1. gaseous MoO2(NMe2)2, name: bis(dimethylamido)dioxomolybdenum: PBE0-D3(BJ)//ωB97X-D3(BJ) (remark: not checked against measurements) VIE 8.01 eV, adiabatic ionization energy 7.79 eV, EA_ad 0.93 eV, vertical detachment energy (VDE) of the anion 1.76 eV
2. gaseous AlMe(NHtBu), name: (tert-butylamido)(methyl)aluminium: CCSD(T)//ωB97X-D3(BJ) (remark: not checked against measurements) VIE 7.01 eV, adiabatic ionization energy 5.90 eV, electron affinity at the fixed neutral geometry 0.71 eV, EA_ad 1.06 eV, vertical detachment energy (VDE) of the anion 1.31 eV
3. gaseous SiEt, name: ethylsilicon: ωB97M-V//ωB97X-D3(BJ) (remark: not checked against measurements) VIE 6.81 eV, adiabatic ionization energy 6.57 eV, electron affinity at the fixed neutral geometry 0.69 eV, vertical detachment energy (VDE) of the anion 0.82 eV
4. gaseous SnMe3(OSiH3), name: trimethyl(siloxo)tin: r2SCAN-D4//ωB97X-D3(BJ) (remark: not checked against measurements) VIE 9.10 eV, adiabatic ionization energy 8.66 eV
5. gaseous NMe2Pr, name: N,N-dimethylpropylamine: r2SCAN-D4//ωB97X-D3(BJ) (remark: this method's mean absolute error is over its lab check's limit) VIE 8.01 eV
6. gaseous CH2NMe2, name: dimethylaminomethyl radical: PBE0-D3(BJ)//ωB97X-D3(BJ) (remark: not checked against measurements) VIE 6.41 eV
7. gaseous OsI4, name: osmium tetraiodide: r2SCAN-D4//ωB97X-D3(BJ) (remark: not checked against measurements) VIE 7.69 eV, EA_ad 3.04 eV
8. gaseous FeF2(CO)3, name: tricarbonyldifluoroiron: r2SCAN-D4//ωB97X-D3(BJ) (remark: not checked against measurements) VIE 8.81 eV, electron affinity at the fixed neutral geometry 1.02 eV
9. gaseous HfCp2Me, name: bis(cyclopentadienyl)(methyl)hafnium: ωB97M-V//ωB97X-D3(BJ) (remark: not checked against measurements) VIE 5.59 eV, adiabatic ionization energy 5.55 eV
10. gaseous TaF4(OtBu), name: (tert-butoxo)tetrafluorotantalum: ωB97M-V//ωB97X-D3(BJ) (remark: not checked against measurements) VIE 11.61 eV, adiabatic ionization energy (rearranged cation) 9.58 eV, EA_ad 0.71 eV, vertical detachment energy (VDE) of the anion 1.95 eV
11. gaseous ZnCl(OAc), name: (acetato)chlorozinc: r2SCAN-D4//ωB97X-D3(BJ) (remark: not checked against measurements) VIE 10.11 eV, adiabatic ionization energy (rearranged cation) 10.12 eV, EA_ad 0.94 eV, vertical detachment energy (VDE) of the anion 2.23 eV
12. gaseous LaFCl2, name: dichlorofluorolanthanum: CCSD(T)//ωB97X-D3(BJ) VIE 11.25 eV
13. gaseous Rh(chd), name: (1,3-cyclohexadiene)rhodium: PBE0-D3(BJ)//ωB97X-D3(BJ) (remark: not checked against measurements) VIE 5.93 eV, adiabatic ionization energy 5.76 eV, electron affinity at the fixed neutral geometry 0.40 eV, EA_ad 0.46 eV, vertical detachment energy (VDE) of the anion 0.47 eV
14. gaseous Ru(allyl)Cl(CO)2, name: (allyl)dicarbonylchlororuthenium: ωB97M-V//ωB97X-D3(BJ) (remark: not checked against measurements) VIE 8.85 eV, adiabatic ionization energy 8.17 eV, electron affinity at the fixed neutral geometry 1.53 eV, EA_ad 1.96 eV, vertical detachment energy (VDE) of the anion 2.42 eV
15. gaseous SiMe3(OPh), name: trimethyl(phenoxy)silane: ωB97M-V//ωB97X-D3(BJ) (remark: not checked against measurements) VIE 8.50 eV, adiabatic ionization energy 7.85 eV
16. gaseous Se(OH), name: hydroxoselenium: r2SCAN-D4//ωB97X-D3(BJ) (remark: not checked against measurements) VIE 9.19 eV, adiabatic ionization energy 9.08 eV, electron affinity at the fixed neutral geometry 1.47 eV, EA_ad 1.67 eV, vertical detachment energy (VDE) of the anion 1.77 eV